Computed values

r2SCAN+rVV10 run on ZnEt2 adsorbed on bare RuAl(110), non-dissociative adsorption, θ = 1.00 nm⁻² (remark: at best metastable, as a reacted form is lower in r2SCAN+rVV10) finished: shortest bond from adsorbate Zn to surface Ru = 2.64 Å, shortest bond from adsorbate Zn to surface Al = 2.57 Å, shortest bond from adsorbate C to surface Ru = 2.46 Å, shortest bond from adsorbate H to surface Ru = 2.01 Å, largest adsorption-induced change in Zn-C bond length = 0.077 Å, largest adsorption-induced change in C-H bond length = 0.033 Å
rev-vdW-DF2 run on ZnF2 adsorbed on Ru(0001) finished: shortest Zn–Ru bond length between adsorbate and surface = 2.48 Å, shortest F–Ru bond length between adsorbate and surface = 2.13 Å, r(Zn–F) within the adsorbate = 2.00 Å